{"compound": "Ir(111)-(2×2)-O (θ = 1/4, fcc sites)", "system": "surface Ir atom (bonded to 9 Ir, and to C of the adsorbate; 1.0 Å below the adsorbate-free surface's top heavy atom) beside reacted W(CO)6 (split into C4O4W (on Ir and O) and 2 × CO (on Ir)), areal coverage of 0.98 per square nanometer", "method": "r2SCAN on r2SCAN+rVV10 geometries", "remark": "other products may be lower", "Bader charge of Ir (ground state) [e]": -0.03, "Bader charge of Ir (with the core hole, counting its charge) [e]": -0.17}